Calculated properties

Ca3SnPb2Hg3O6Cl6 [Cm] | hybrid DFT (HSE06) | volume 20.9 Å³/atom
In7GaSe5S3 [P3m1], neutral S vacancy defect (Vac_S) (site 3 of 3), 48-atom supercell, referenced to the pure elements | N12 (remark: doubtful: it includes the strain energy of another functional's geometry) | formation energy 2.25 eV
CdCN2 [I-42d], (110) surface, 6.9 Å film | DFT-LDA (remark: doubtful: it includes the strain energy of another functional's geometry) | surface energy 0.33 J/m2
Rb2LiRhH6 (rubidium lithium rhodium hydride) [P-3m1], (11-20) surface plane, 5.9 Å thick film | DFT (r2SCAN) | ionization energy 4.19 eV
Rb2PdSe2 (rubidium palladium selenide) [Immm], (100) surface plane, 3.8 Å thick film | hybrid DFT (HSE06) (remark: doubtful: the run may have ended in a false, metastable or unconverged electronic or spin state) | work function 3.61 eV
Ge14Sb2Se19 [R3], two widely spaced dopants | hybrid DFT (HSE06) | density of states within about 0.4 eV of the Fermi level 0.264 states/eV per atom
InAl4As2Sb3 [Cm], neutral Al vacancy (site 4 of 4), 30-atom cell, from the pure elements | DFT (PBEsol) | formation energy 2.70 eV
Fe-Co-Pd-Ni compound Fe5Co3PdNi [P4mm], (110) surface plane, 3.8 Å thick film | DFT (PBEsol) | density of states within about 0.2 eV of the Fermi level 0.794 states/eV per atom | spin polarisation near the Fermi level -59.86 % | largest spin moment on one atom 2.946 μB
Mn-Ir compound MnIr8 [I4/mmm], Fe on the Ir site (Fe_Ir) (next to 10 Ir and 2 Mn), 1 of 24 replaced | DFT (r2SCAN) (remark: doubtful) | substitution energy 0.00 eV
Ti-Nb-Ru compound Ti5NbRu6 [Immm] | DFT (PBEsol) | volume 14.4 Å³/atom
YZn2Ge2 (yttrium zinc germanide) [Cmcm], (001) surface plane, 7.9 Å thick film | HISS (remark: doubtful: it includes the strain energy of another functional's geometry) | surface energy 1.12 J/m2
cubic ZrV2O7 [Pa-3], Ti on the Zr site (Ti_Zr), 1 of 4 replaced | SCAN0 | calculated widest gap near the Fermi level 4.801 eV | calculated gap between filled and empty levels 4.801 eV; vs measured: undoped ZrV2O7 (Pa-3): optical gap 2.05 eV (ceramic, 298 K, UV-vis absorption)